First-principles data

formula & symmetry & system & expt. & theory & remark & result \\
\hline
MnMo2O8 & P-1, no. 2 & - & - & r²SCAN+U+rVV10 & - & first moment of the normalized manganese partial phonon density of states 336 cm⁻¹; first moment of the normalized molybdenum partial phonon density of states 275 cm⁻¹; first moment of the normalized oxygen partial phonon density of states 471 cm⁻¹ \\
ZnCo(PO4)(OH) & P-1, no. 2 & temperature: 300 K & - & r²SCAN+U & - & upper cut-off frequency enclosing 50% of the integrated spectral thermal conductivity κ(ω) 56 cm⁻¹; upper cut-off frequency enclosing 90% of the integrated spectral thermal conductivity κ(ω) 148 cm⁻¹ \\
LiMgAl3H12 & P21/c & - & - & r²SCAN & - & rms vibrational amplitude of lithium along a single axis at T = 298 K 0.177 Å; rms vibrational amplitude of magnesium along a single axis at T = 298 K 0.142 Å; rms vibrational amplitude of aluminum along a single axis at T = 298 K 0.148 Å; rms vibrational amplitude of hydrogen along a single axis at T = 298 K 0.228 Å \\
Ba2AgPtO6 & I4/m, no. 87 & temperature: 300 K & - & r²SCAN & - & third- to second-order force ratio F_3/F_2 in percent at classical thermal displacements 23; 100 × τ_4ph⁻¹/τ_total⁻¹ for heat-carrying modes 11; percentage contribution of tunneling to thermal conductivity 18 \\
Ba2AsF7 & C2/c, no. 15 & - & - & r²SCAN & has imaginary modes & most negative vibrational frequency of the lattice -32 cm⁻¹; high-frequency edge of the phonon DOS 594 cm⁻¹; zone-center wavenumber ν_LO of the highest longitudinal mode 594 cm⁻¹ \\
Ag2ZnScF7 & Imm2 & - & - & r²SCAN & - & ΔE_hull 12 meV/atom; E_coh 4.25 eV/atom; calculated density 4.96 g/cc \\
olivine-type CaYGaO4 & - & - & - & r²SCAN & - & average on-site harmonic force constant for calcium 160 N/m; average on-site harmonic force constant for yttrium 217 N/m; average on-site harmonic force constant for gallium 370 N/m; average on-site harmonic force constant for oxygen 191 N/m \\
hexagonal lanthanum trichloride & - & - & formation enthalpy = -1100 kJ/mol, or -2.86 eV/atom (298 K) & r²SCAN+rVV10 & - & ΔE_f -2.87 eV/atom \\
Mn3Cr4CmO12 & Im-3, no. 204 & - & - & r²SCAN+U & - & rms vibrational amplitude of manganese along a single axis at T = 0 K 0.040 Å; rms vibrational amplitude of chromium along a single axis at T = 0 K 0.034 Å; per-axis r.m.s. atomic displacement of Cm at T = 0 K 0.029 Å; rms vibrational amplitude of oxygen along a single axis at T = 0 K 0.053 Å \\
anti-Ruddlesden-Popper Ca4P2O & - & electrons as charge carriers & - & r²SCAN + spin-orbit coupling & - & Seebeck coefficient α for a doping density of 1e+18/cm³ at 300 K -373 uV/K; Seebeck coefficient α for a doping density of 1e+19/cm³ at 300 K -186 uV/K; Seebeck coefficient α for a doping density of 1e+20/cm³ at 300 K -57 uV/K \\
Sr2Ag(PO4)2 & C2/m & - & - & r²SCAN & - & rms vibrational amplitude of silver along a single axis at T = 298 K 0.094 Å; rms vibrational amplitude of strontium along a single axis at T = 298 K 0.097 Å; rms vibrational amplitude of phosphorus along a single axis at T = 298 K 0.086 Å; rms vibrational amplitude of oxygen along a single axis at T = 298 K 0.110 Å \\
K3BiAs6Se12 & P-3, no. 147 & - & - & r²SCAN+rVV10 and r²SCAN & - & conduction-band Fröhlich electron–phonon coupling constant 1.07; conduction-band polaron binding energy 19 meV; polaron mass for electrons 0.44 m_0; α_h 1.99; h⁺ polaron binding energy 37 meV; polaron-renormalised hole mass 2.1 m_0 \\